LaAl2Ge2 in P-3m1, +2% uniaxial strain along [0001] by MACE-MPA-0 (machine-learned potential) => E_strained − E_unstrained 1.430 meV atom⁻¹, tension-positive uniaxial stress 0.952 GPa
cristobalite-like BPO4, +3% biaxial strain in (100), no Poisson relaxation by optB88-vdW => E_strained − E_unstrained 12.06 meV atom⁻¹, mean in-plane stress σ∥ (positive = tensile) 5.986 GPa
zinc-blende ZnS, (001) in-plane biaxial strain of -1% by PBE => E_strained − E_unstrained 1.327 meV atom⁻¹, mean in-plane stress σ∥ (positive = tensile) -0.908 GPa
GaAlPSb in Pmm2, no. 25, uniaxial [010] strain of -1.2% by TPSS => E_strained − E_unstrained 1.164 meV atom⁻¹, tension-positive uniaxial stress -1.280 GPa
Pd, shear strain of +1.12% between the [110] and [001] directions by PET-OMAD-S (machine-learned potential) => E_strained − E_unstrained 0.373 meV atom⁻¹, shearing stress 0.731 GPa
zinc-blende GaAs in F-43m, -1.5% uniaxial strain along [110] by GFN1-xTB (tight binding) => E_strained − E_unstrained 1.379 meV atom⁻¹, tension-positive uniaxial stress -1.237 GPa
HfSiC2 in R3m, +1% biaxial strain in the (0001) plane by MACE-MPA-0 (machine-learned potential) => E_strained − E_unstrained 1.901 meV atom⁻¹, mean in-plane stress σ∥ (positive = tensile) 2.202 GPa
cubic AlP, (110) in-plane biaxial strain of +1.6% by r2SCAN+D3(BJ) => E_strained − E_unstrained 6.126 meV atom⁻¹, mean in-plane stress σ∥ (positive = tensile) 3.003 GPa
ε-HfH2 in I4/mmm, -0.8% biaxial strain in the (001) plane by PET-MAD-S 1.6 (machine-learned potential) (remark: doubtful: it relaxed to a cell whose proportions differ from the given one's by over 8%) => E_strained − E_unstrained 0.239 meV atom⁻¹, mean in-plane stress σ∥ (positive = tensile) -0.421 GPa
fluorite-type PtAl2, +4.5% biaxial strain in (110), no Poisson relaxation by PBEsol (remark: doubtful) => E_strained − E_unstrained 59.13 meV atom⁻¹
rhombohedral ScCuO2, (10-10) in-plane biaxial strain of +1% by PBEsol => E_strained − E_unstrained 2.434 meV atom⁻¹, mean in-plane stress σ∥ (positive = tensile) 3.268 GPa
MgAgAs-type HfNiSn, +3.6% biaxial strain in (001), no Poisson relaxation by revPBE => E_strained − E_unstrained 44.83 meV atom⁻¹, mean in-plane stress σ∥ (positive = tensile) 9.118 GPa